DFT results

## LiSr2AuO4 in P4/mmm
vdW-DF2 results
calculated smallest direct gap: 1.036 eV

## Pb3HgSTe3 in R3m
hybrid DFT (HSE06) results
calculated smallest direct gap: 0.991 eV

## LuGaH4F2 in I4/mmm
HSE12s results
calculated smallest direct gap: 4.533 eV

## corundum-type gallium oxide, +0.75% shear strain between [0001] and [11-20]
DFT (PBEsol) results
calculated smallest direct gap: 2.924 eV
expt.: unstrained Ga2O3 (α (corundum), R-3c): smallest direct gap = 5.3 eV